Computed values

Q: What does hybrid DFT (HSE06) give for SrCoAl$_{2}$ (space group P2$_{1}$/m)?
A: The enthalpy of formation is -0.12 eV per atom.

Q: What does WC give for Sc$_{2}$SnO (space group P6$_{3}$/mmc)?
A: The electronic density of states near the Fermi level (within about 0.2 eV) is 0.478 states/eV per atom.

Q: What does MACE-MPA-0 (machine-learned potential) give for TiAgGa (space group P6$_{3}$/mmc)?
A: The polycrystalline shear modulus in the Voigt-Reuss-Hill approximation is 35.14 GPa, the modulus of elasticity (Hill average) is 94.19 GPa, the stiffness matrix element C11 is 179.4 GPa, the stiffness matrix element C12 is 117.3 GPa, the stiffness matrix element C13 is 48.74 GPa and the stiffness matrix element C33 is 132.8 GPa.

Task: estimate the DFT (r2SCAN) result for LiRu$_{3}$C (space group Pm$\bar{3}$m).
Answer: enthalpy of formation 0.29 eV per atom

Task: estimate the DFT (PBEsol) result for CoAg$_{6}$Al (space group P4/mmm).
Answer: electronic density of states near the Fermi level (within about 0.4 eV) 0.596 states/eV per atom and highest spin magnetic moment among all atomic sites 1.665 Bohr magnetons

Task: estimate the DFT (r2SCAN) result for NbCo$_{6}$Ti$_{5}$ (space group Cmmm).
Answer: cell parameter a 4.241 Å, lattice parameter b 12.73 Å, lattice parameter c 6.022 Å, crystal density 7.005 g/cc, average nearest-neighbor distance 2.579 Å and distance from cobalt to the closest atom in its first coordination shell 2.568 Å

Q: What does PBEsol+SOC give for Mn$_{4}$RhPt (space group F$\bar{4}$3m) (remark: not the ground state)?
A: The magnetization M is 0.75 μB/atom.

Task: estimate the DFT (PBEsol) result for MgTi$_{3}$Ru$_{4}$ (space group R$\bar{3}$m) (with the lattice vectors of MgTi$_{3}$Fe$_{4}$).
Answer: incompressibility 341 GPa

Q: What does r2SCAN0 give for TeAs$_{2}$ (space group P$\bar{3}$m1) (+1.5% axial strain along [1$\bar{1}$00] at fixed cross-section) (remark: doubtful)?
A: The calculated energy band gap is 0.32 eV.

Q: What does MACE-MPA-0 (machine-learned potential) give for Zn2AlBiO6 (space group R3)?
A: The incompressibility is 174 GPa.

Q: What does PET-OMat-S (machine-learned potential) give for Ni$_{5}$In$_{2}$Pb (space group I4/mmm)?
A: The volume is 14.8 Å^3/atom.

Q: What does PET-OMat-S (machine-learned potential) give for CaCoPdGe$_{2}$ (space group I$\bar{4}$m2)?
A: The enthalpy of formation is -0.54 eV per atom.

Q: What does PET-OMat-S (machine-learned potential) give for NaZnBiSb (space group I4/mmm)?
A: The volume is 28.0 Å^3/atom.

Task: estimate the TASK result for C6H4S4 (space group P-1).
Answer: calculated direct gap E$_{g}$,dir 2.208 eV

Task: estimate the PET-OMat-S (machine-learned potential) result for K$_{3}$BrI$_{2}$ (space group Imm2).
Answer: wavenumber of the lowest-lying optical phonon at the Brillouin zone centre (negative if imaginary) 18.69 cm-1

Q: What does PET-MAD-S 1.6 (machine-learned potential) give for PdCu$_{4}$Mg$_{3}$Zn (space group Fmm2)?
A: The polycrystalline shear modulus in the Voigt-Reuss-Hill approximation is 35.72 GPa, the modulus of elasticity (Hill average) is 94.11 GPa, the isotropic Poisson ratio (VRH) is 0.317, the longitudinal wave speed c$_{L}$ in a polycrystal is 4.560 km s⁻¹, the v$_{t}$ (polycrystal) is 2.359 km s⁻¹ and the Debye temperature from elastic constants is 323.6 K.

Q: What does BEEF-vdW give for In$_{2}$TiFCl$_{4}$ (space group P4/mmm)?
A: The electronic density of states near the Fermi level (within about 0.2 eV) is 0.427 states/eV per atom, the spin polarization P close to the Fermi level is 100 % and the highest spin magnetic moment among all atomic sites is 0.877 Bohr magnetons.

Task: estimate the rev-vdW-DF2 result for TiMoS$_{4}$ (space group P$\bar{6}$m2) (+2% biaxial (0001) strain at constant perpendicular cell length).
Answer: electronic density of states near the Fermi level (within about 0.2 eV) 0.350 states/eV per atom, total energy per atom referenced to zero strain 9.999 meV atom⁻¹ and average in-plane stress (tensile positive) 4.457 GPa

Task: estimate the DFT (PBEsol) result for NaHg$_{2}$InS$_{4}$ (space group Cm) (with the lattice vectors of AgHg$_{2}$InS$_{4}$).
Answer: optical absorption threshold at 10 per micron 2.072 eV, power reflection coefficient at 589 nm 23.92 %, refractive index n (λ = 589 nm) 2.820, k (589 nm) 0.484, refractive index n (λ = 193 nm) 2.156 and k (193 nm) 1.583

Task: estimate the PET-OMat-S (machine-learned potential) result for CsMg$_{3}$ZnBiAs$_{2}$ (space group Pmm2) (remark: without LO-TO splitting).
Answer: top zone-centre optical mode 285 cm-1

Task: estimate the DFT (PBEsol) result for Cd3MnS3Se (space group P4/mmm) (remark: not the ground state).
Answer: electronic density of states near the Fermi level (within about 0.2 eV) 0.096 states/eV per atom, spin polarization P close to the Fermi level 59.07 % and highest spin magnetic moment among all atomic sites 4.343 Bohr magnetons

Q: What does DFT (PBEsol) give for Mg$_{5}$SSe$_{4}$ (space group Immm)?
A: The v$_{t}$ (polycrystal) is 3.412 km s⁻¹ and the Debye temperature from elastic constants is 416.6 K.

Q: What does hybrid DFT (HSE06) give for GaAl$_{3}$BN$_{5}$ (space group Cm)?
A: The enthalpy of formation is -1.14 eV per atom.

Task: estimate the HSE06+D3 result for tetragonal CHN (remark: doubtful: two programs disagree under rVV10).
Answer: cell parameter a 4.424 Å
Experimentally, it has a = 4.63, c = 4.34 Å (phase I (tetragonal, high-temperature), diffraction).